[r2SCAN-L] Ga2O3 [R-3]: calculated minimum vertical band gap = 3.133 eV [measured: Ga2O3 (β, C2/m): smallest direct gap = 4.9 eV (ARPES)]
[optB88-vdW] monoclinic ordered Cs1.25K0.75S0.5Se0.5 [Cm], +1.2% [100] uniaxial strain: calculated minimum vertical band gap = 1.839 eV
[DFT-PBEsol] tetragonal TlCs4Cl5 [I4], +1.2% [100] uniaxial strain: calculated minimum vertical band gap = 4.202 eV
[SG4] CsK2InCl6 [R3], +1% biaxial strain in the (0001) plane: calculated minimum vertical band gap = 3.965 eV
[HSE12s] orthorhombic Zn2SrO3 [Cmmm]: calculated minimum vertical band gap = 2.933 eV
[DFT-PBEsol] tetragonal silicon diselenide (SiSe2) [I-42d], under 1.5 GPa: calculated minimum vertical band gap = 1.945 eV
[PBE0+SOC] rhombohedral ordered CdS0.2Se0.6Te0.2 [R3m], -2.4% [11-20] uniaxial strain: calculated minimum vertical band gap = 1.067 eV, ΔE vs. the undeformed cell = 2.565 meV/atom, tension-positive uniaxial stress = -1.167 GPa
[DFT-HSE06] monoclinic HfSiC2 [Cm], at the lattice parameters of TiSiC2 (remark: doubtful: a control may not isolate what it is meant to, or may not be quite as described): calculated minimum vertical band gap = 1.501 eV
[DFT-r2SCAN] orthorhombic Ga2BaS2Se2 [Cccm], at the lattice parameters of BaAl2S2Se2: calculated minimum vertical band gap = 2.684 eV
[HSE06+D3] rhombohedral H6O2ICl [R3m], -3% (0001) biaxial strain: calculated minimum vertical band gap = 5.554 eV, ΔE vs. the undeformed cell = 2.430 meV/atom, average in-plane stress (tensile positive) = -0.821 GPa
[DFT-HSE06] triclinic In2MgSeS3 [P1], uniaxially strained by +3.6% along [100], zero transverse strain: calculated minimum vertical band gap = 2.703 eV
[DFT-HSE06] tetragonal NbAgRb2O4 [I-42m], at the lattice parameters of Rb2KNbO4: calculated minimum vertical band gap = 3.552 eV
[DFT-HSE06] orthorhombic K2CsBr3 [Immm], under 6 GPa: calculated minimum vertical band gap = 6.050 eV
[DFT-r2SCAN] tetragonal ordered Ge0.125Si0.875C [P-4m2]: calculated minimum vertical band gap = 1.676 eV
[DD-RSH-CAM] tetragonal ordered Cs0.5Rb0.5LiSe [P4mm]: calculated minimum vertical band gap = 4.036 eV
[HSE12s+SOC] orthorhombic TiAg2K2S4 [C222]: calculated minimum vertical band gap = 3.090 eV, hole effective mass (harmonic mean over directions) = 0.764 mₑ